DFT results

Q: What does DFT-PBEsol give for a (100) slab of Ir2LaMg4 [P42/mnm, tetragonal] (8.4 Å film)?
A: The specific surface energy is 1.3 J/m^2.

Q: What does HSE06+BSE give for AlInO3 [Cmc21, orthorhombic]?
A: The reflectivity at 589 nm is 9.582 % and the index of refraction n for 589 nm light is 1.897.